compound, space group, method, shear modulus [GPa], Young's modulus E [GPa]
Fe6CoPt2, I4/mmm, r2SCAN meta-GGA, 61, 167
YCuGa4, Cmcm, r2SCAN meta-GGA, 34, 90
Cs4CI3, R-3m, r2SCAN meta-GGA, 5, 14
La5Cr5O14, C2/c, r2SCAN+U, 84, 216